DFT results

With GGA-PBEsol, we obtain for GaAl3As2Sb2 [P3m1] a lowest optical phonon at the zone centre (negative if imaginary) of 41.44 cm⁻¹.

With WC, we obtain for GeTe2 [Fdd2] (+3% biaxial strain in the (001) plane) a calculated band gap of 0.6 eV. When GeTe2 (phase not stated) is measured, the optical gap is 0.81 eV (film, annealed at 160 °C, partly crystallised, Tauc plot).

Calculations on orthorhombic AlCo3Mn2 [Cmmm] with GGA-PBEsol yield a density of states within about 0.2 eV of the Fermi level of 0.440 states/eV per atom, a spin polarisation near the Fermi level of 89.56 %, a shear modulus (Hill average) of 118.7 GPa, a Young's modulus (Hill average) of 302.0 GPa, a largest spin moment on one atom of 2.624 μB and a Poisson's ratio (Hill average) of 0.272.

With optB88-vdW, we obtain for rhombohedral Pd3Ca2Si [R-3m] (+1% equibiaxial strain in (11-20)) a density of states within about 0.2 eV of the Fermi level of 0.334 states/eV per atom, an energy relative to the unstrained cell of 2.068 meV/atom and a mean in-plane stress, positive in tension of 1.802 GPa.

Calculations on monoclinic V3Ba2O9 [P21] (-1% equibiaxial strain in (001)) with HSE yield a calculated band gap of 2.8 eV.

Calculations on rhombohedral GaIn4PAs4 [R3m] with HISS yield a volume of 26 Å³/atom.

With HSE, we obtain for orthorhombic ordered Ba0.75Sr0.25 [Cmmm] (remark: doubtful) a mean Fermi velocity of 2.874 10⁵ m/s.

Calculations on tetragonal Co3TaTi4 [P4/mmm] with r²SCAN+rVV10 (remark: doubtful: a missing or small moment may come from starting with too little spin, or none) yield an energy of formation of -0.2 eV/atom.

With HSE, we obtain for tetragonal In4Sc3Lu [I4/mmm] a density of states within about 0.2 eV of the Fermi level of 0.637 states/eV per atom.

With evGW0@r²SCAN, we obtain for monoclinic YRb2SbTe4 [P2/m] (using the K2YSbTe4 cell parameters) a calculated band gap of 2.0 eV.

Calculations on CrB-type YSi [Cmcm] (-0.8% uniaxial strain along [100]) with r²SCAN+D3(BJ)-ATM yield a volume of 21 Å³/atom.

Calculations on HgZn4Se3Te2 [Imm2] with Stillinger-Weber (force field) yield a shear modulus (Hill average) of 26.34 GPa, a Young's modulus (Hill average) of 69.83 GPa, a Poisson's ratio (Hill average) of 0.326, a longitudinal speed of sound in a polycrystal of 4.085 km/s, a transverse speed of sound in a polycrystal of 2.078 km/s and an elastic Debye temperature of 234.1 K.

With GGA-PBEsol, we obtain for monoclinic FeCaS2O8 [C2/m] an energy of formation of -1.8 eV/atom.

With GGA-PBEsol, we obtain for InSnSb [P3m1] (-0.75% uniaxial strain along [0001]) (remark: without LO-TO splitting) a top optical phonon of 121 cm-1.

Calculations on triclinic PbSnCd2Ge2P2As2 [P1] with r²SCAN yield a volume of 25 Å³/atom.

With HSEsol, we obtain for orthorhombic SnCo4Y [Cmmm] a density of states within about 0.4 eV of the Fermi level of 0.371 states/eV per atom, a spin polarisation near the Fermi level of -17.84 %, a highest zone-centre vibration of the computed cell of 302.1 cm⁻¹ and a largest spin moment on one atom of 2.080 μB.